According to DFT-r2SCAN, La<sub>2</sub>PbPd<sub>2</sub> [No. 127] has a magnetic moment of 0.00 μB/atom.
At the DFT-r2SCAN level, the (105) facet of BiO<sub>2</sub>Y<sub>2</sub> [No. 139] shows a surface energy of 1.04 J/m2.
At the RPBE level, tetragonal BFe<sub>2</sub> [No. 140] (face: (2 1 1)) (remark: on (211)) shows a potential of zero charge in RPBE of -0.22 V and a double layer's capacitance in RPBE of 19.7 μF/cm².
At the r2SCAN+rVV10 level, SnGeSe2 [Pmc21] shows a bulk modulus of 30 GPa.
According to DFT-HSE06, Bi<sub>2</sub>Na<sub>4</sub>O<sub>5</sub> [No. 2] has a volume of 15.9 Å³/atom.
According to r2SCAN+rVV10, Ca2Cu2Zn15 [R-3m] has a magnetic moment of 0.00 μB/atom.
At the DFT-r2SCAN level, Sc2Rh5Sb [Pbam] shows a formation energy of -0.86 eV/atom.
At the DFT-HSE06 level, Ga<sub>4</sub>O<sub>9</sub>V<sub>2</sub> [No. 12] shows a magnetic moment of 0.00 μB/atom.
At the DFT-r2SCAN level, the (12-31) facet of As<sub>7</sub>Ni<sub>12</sub>Tm<sub>2</sub> [No. 174] (spin polarization neglected) shows a surface energy of 1.19 J/m2.
According to DFT-r2SCAN, the (110) facet of As<sub>8</sub>B<sub>15</sub>P<sub>8</sub>Tl [No. 5] (remark: may be polar) has a surface energy of 1.31 J/m2.
At the r2SCAN+rVV10 level, the (21-31) facet of Gd<sub>3</sub>In<sub>2</sub>Mg<sub>3</sub>Pb [No. 189] shows a surface energy of 1.12 J/m2.
At the r2SCAN+U level, Ba3Fe3NbSi2O14 [P321] shows a bulk modulus of 91 GPa.
Experiment gives BCdLiO3 (P-6) a density of 4.5 g/cm³ (hexagonal, single crystal). According to DFT-r2SCAN, hexagonal BCdLiO<sub>3</sub> has a density of 4.56 g/cm³, an energy above competing phases of -19 meV/atom and a cohesive energy of 5.04 eV/atom.
According to DFT-r2SCAN, a dilute Ca solute in Hf<sub>6</sub>N [No. 162] has a heat of solution of Ca of 1.80 eV, a heat of solution of Ca at saturation of 1.80 eV and a change of volume by one atom of Ca of 6.6 Å³.
At the DFT-HSE06 level, CdPSb [No. 5] shows a complexity factor of the holes in HSE06 of 5.9, a hole mass in HSE06, in the lightest direction of 0.07 mₑ, a hole mass in HSE06, in the heaviest direction of 5.13 mₑ, a least vertical distance from the holes' band to the next, near its edge, in HSE06 of 0.20 eV, an assured complexity factor of the holes in HSE06 of 5.9 and an assured density-of-states mass of the holes in HSE06 of 0.65 mₑ.
Experimentally, Al2Te3 (phase not stated) has a formation enthalpy of -76.2 kcal/mol (298 K, calorimetry). According to DFT-r2SCAN, Al<sub>2</sub>Te<sub>3</sub> [No. 9] has a formation energy of -0.54 eV/atom.